DFT results

When AgScSe2O8 (R-3, rhombohedral) is calculated with r²SCAN shifted to the HSE06 gap, the n(E ⊥ c) at 589 nm is 1.85 and the index of refraction along c at a wavelength of 589 nm is 1.86. When PuZnAcO6 (P312, trigonal) is calculated with r²SCAN shifted to the HSE06 gap, the n(E ⊥ c) at 589 nm is 2.39 and the index of refraction along c at a wavelength of 589 nm is 2.29. We ran r²SCAN shifted to the HSE06 gap+SOC on PbTl2Br2F2 (I4/mmm, tetragonal) and found that its n(E ⊥ c) at 589 nm is 2.21 and its index of refraction along c at a wavelength of 589 nm is 2.49. When CuC10N2H6Br6 (P-1, triclinic) is calculated with r²SCAN+rVV10 shifted to the HSE06 gap, the index of refraction at 589 nm along a principal axis tilted 44° from b is 1.81, the refractive index at 31° from [001] at a wavelength of 589 nm is 1.89 and the refractive index at 589 nm for light polarized at 36° to a is 2.15. When ordered Sr3BiSb0.5P0.5 (P21/c, monoclinic) is calculated with r²SCAN+rVV10 shifted to the HSE06 gap, the index of refraction for a-polarized light (589 nm) is 3.60, the n_b(589 nm) is 3.78 and the refractive index along c* at a wavelength of 589 nm is 3.88. When WMnSr2O6 (C2/m, monoclinic) is calculated with r²SCAN+U shifted to the HSE06 gap, the refractive index n for 589 nm light polarised nearly perpendicular to (010) is 2.18, the refractive index at 589 nm for light polarized at 18° to a is 2.19 and the refractive index at 52° from [001] at a wavelength of 589 nm is 2.20. We ran r²SCAN+rVV10 shifted to the HSE06 gap on Rb2Na2ThTe4 (C2/m) and found that its refractive index at 11° from [001] at a wavelength of 589 nm is 2.55, its refractive index at 589 nm for light polarized at 32° to a is 2.63 and its n_b(589 nm) is 2.76. We ran r²SCAN shifted to the HSE06 gap on In2Ir4BaGe4 (I-42m, tetragonal) and found that its n(E ⊥ c) at 589 nm is 4.87 and its index of refraction along c at a wavelength of 589 nm is 4.70. When Na2TlYBr6 (R3) is calculated with r²SCAN shifted to the HSE06 gap+SOC, the n(E ⊥ c) at 589 nm is 1.91 and the index of refraction along c at a wavelength of 589 nm is 1.89. When PbReO4I (Pmn21) is calculated with r²SCAN shifted to the HSE06 gap, the index of refraction for a-polarized light (589 nm) is 2.50, the n_b(589 nm) is 2.39 and the index of refraction along c at a wavelength of 589 nm is 2.28. When PaNa2Po3 (C2/m, monoclinic) is calculated with r²SCAN+rVV10 shifted to the HSE06 gap, the refractive index along c* at a wavelength of 589 nm is 2.71, the n_b(589 nm) is 2.90 and the index of refraction for a-polarized light (589 nm) is 2.91. When C4H6O2S4 (P-1, triclinic) is calculated with r²SCAN+rVV10 shifted to the HSE06 gap, the refractive index at 589 nm for light polarized at 38° to a is 1.86, the refractive index at 19° from [001] at a wavelength of 589 nm is 1.89 and the refractive index at 589 nm for light polarized at 52° to a is 2.08.